Simulation summary

* rhombohedral NaBr in No. 166, neutral native Na interstitial, (111) biaxial strain ε = +1.5%, 32-atom cell, Br-rich limit: r²SCAN (remark: doubtful: it includes the strain energy of another functional's geometry) formation energy 5.88 eV
* rhombohedral Sc₃Al₂GaN₆ in No. 146, neutral antisite Ga on the Sc sublattice, relative to the pure elements, supercell of 24 atoms: LDA (remark: doubtful: it includes the strain energy of another functional's geometry) formation energy 2.65 eV
* trigonal TiPdGe in No. 157, neutral Ge vacancy defect (next to 3 Pd and 6 Ti), relative to the pure elements, supercell of 27 atoms: PBEsol (remark: doubtful: it includes the strain energy of another functional's geometry) formation energy 3.41 eV
* cubic Na₂Te in No. 225, neutral antisite Na on the Te sublattice, 24-atom cell, Te-rich growth conditions: PBE (remark: doubtful: it includes the strain energy of another functional's geometry) formation energy 6.07 eV
* monoclinic PtPd₃SiGe₃ in No. 6, neutral Si vacancy defect, relative to the pure elements, supercell of 32 atoms: r²SCAN (remark: doubtful: it includes the strain energy of another functional's geometry) formation energy 1.19 eV
* orthorhombic BiSeBr in No. 62, neutral Bi vacancy defect, relative to the pure elements, supercell of 24 atoms: PET-OMAD-S+D3(BJ) (machine-learned potential) formation energy 2.65 eV
* orthorhombic In₂AlN₃ in No. 36, neutral In vacancy defect (site 2 of 2), relative to the pure elements, supercell of 24 atoms: MACE-MPA-0 (machine-learned potential) formation energy 5.52 eV
* hcp Y in P63/mmc, neutral Y interstitial, 36-atom cell, from the pure elements: LDA (remark: doubtful: it includes the strain energy of another functional's geometry) formation energy 1.43 eV
* monoclinic InGa₂Al₃N₆ in No. 8, neutral interstitial O, relative to the pure elements, supercell of 36 atoms: r2SCAN+D3(BJ) (remark: doubtful: it includes the strain energy of another functional's geometry) formation energy 1.11 eV
* cubic Nb₄Co₄Sn₃Pb in No. 215, neutral Nb vacancy defect (site 1 of 2), relative to the pure elements, supercell of 24 atoms: PBE+rVV10L (remark: doubtful: it includes the strain energy of another functional's geometry) formation energy 3.97 eV
* rhombohedral ZnSiN₂ in No. 160, neutral native N interstitial, relative to the pure elements, supercell of 28 atoms: PBEsol (remark: doubtful) formation energy 2.40 eV
* cubic AlIn₃P₄ in No. 215, neutral Al vacancy defect, relative to the pure elements, supercell of 32 atoms: SevenNet-l3i5+D3(BJ) (machine-learned potential) formation energy 3.78 eV